Computed values

Co(0001) clean surface, reaction BH3 → BH2* + H* (dissociative adsorption), 0.84 nm² cell; r2SCAN+rVV10; transition-state interatomic distance of the B–H bond broken in the reaction: 1.71 angstrom; lower bound on the imaginary frequency of the transition state: 646 cm-1